Simulation summary

PBEsol predicts that the band of the C-C stretch of CH bonded to two C and Hf (mixed with the bend of CH bonded to two C and Hf; the higher in wavenumber of 2 such; 4 modes per cell) at the reacting site before the step O-Hf(C5H5)2Cl* + H2O → O-Hf(C5H5)2(OH)* + HCl (earlier: HfCp2Cl2 binds at O-H and loses Cl as HCl) on α-cristobalite SiO2(101) surface with 4.9 single silanol groups per nm² (A_cell = 1.6 nm²) has a bond length averaged over the stretching bonds of 1.418 Å.